Calculated properties

r²SCAN gives Ti2AsPo2 in R-3m a plasma energy in r2SCAN of 2.88 eV, a resistivity at 300 K of a square wire 8 nm wide in r2SCAN of 61.0 μΩ cm, a phonon-limited resistivity at 77 K by Ziman's formula in r2SCAN of 8.78 μΩ cm, a rise of the phonon-limited resistivity with temperature at 300 K in r2SCAN of 0.37 % per K, a Drude lifetime of the electrons at 300 K in r2SCAN of 9.5 fs and a ratio of the highest to the lowest resistivity by direction of 7.02.
PBEsol with the coupling to phonons gives tetragonal LaPPt in I4<sub>1</sub>md a Sommerfeld coefficient γ of 4.77 mJ/(mol K²).
r²SCAN gives YSiB in P-6m2 a theoretical band gap of 0.00 eV.
HSE06 gives orthorhombic Nd<sub>2</sub>O<sub>3</sub>S<sub>2</sub>Ti in Immm (remark: 4f levels left out) a theoretical least direct gap of 1.57 eV.
r²SCAN with spin-orbit coupling gives orthorhombic bismuth sulfide iodide in Pmmn a spin splitting at the valence edge in r2SCAN of 0.000 meV, a Rashba coefficient of the valence edge in r2SCAN of 0.00 eV Å, a spin splitting at the conduction edge in r2SCAN of 0.000 meV, a Rashba coefficient of the conduction edge in r2SCAN of 0.00 eV Å and a valley splitting of the valence edge in r2SCAN of 0.000 meV.
r²SCAN+rVV10 gives tetragonal BeCdGeSe<sub>4</sub> in I-4 a density of 5.06 g/cm³, an energy above competing phases of 18 meV/atom and a cohesive energy of 3.46 eV/atom.
r²SCAN gives trigonal GaLiMg in P-3m1 a share of sunlight that a flat surface absorbs of 34 %, a plasmonic quality −ε1/ε2 at 300 nm of 1.86, a reflectance at 300 nm of 76 % and a transmittance of daylight through a film 10 nm thick of 9 %.
r²SCAN predicts that rhombohedral AcAgO<sub>2</sub> in R-3m has an electronic permittivity of 4.23.
r²SCAN+rVV10 gives BaCd2I2Br4 in I4/mmm a lowest optical vibration at Γ of -39 cm⁻¹ and a highest vibration at Γ, with the longitudinal shift of 196 cm⁻¹.
HSE06 predicts that rhombohedral Ca<sub>3</sub>F<sub>2</sub>O<sub>12</sub>Ta<sub>4</sub> in R-3m has a theoretical least direct gap of 5.40 eV, a theoretical band gap with spin-orbit coupling of 5.03 eV, a density of 6.30 g/cm³ and an energy above competing phases of 19 meV/atom.
r²SCAN gives orthorhombic Ba<sub>2</sub>CsLuS<sub>4</sub> in Cmmm an electronic permittivity by r2SCAN of 4.61.
r²SCAN gives orthorhombic AsBaCdSb in Imm2 a formation energy of -0.83 eV/atom.
phonons alone in PBEsol, at 300 K predicts that rhombohedral C<sub>3</sub>TlZr<sub>4</sub> in R-3m has a mean free path of electrons at 300 K of 13.0 nm.
r²SCAN, from the Fermi surface predicts that orthorhombic AuLa<sub>4</sub>Pt<sub>2</sub> in Fdd2 has a mean plasma frequency of 1.66 eV.
r²SCAN+rVV10 predicts that orthorhombic NiSeSi in Pca2<sub>1</sub> has a formation energy of -0.35 eV/atom.
r²SCAN+rVV10 predicts that tetragonal In<sub>2</sub>MgP<sub>4</sub>Sn in P-42m has a theoretical Kane energy of the transition across the least direct gap of 2.52 eV and a theoretical height of the onset of absorption above the band gap of 0.15 eV.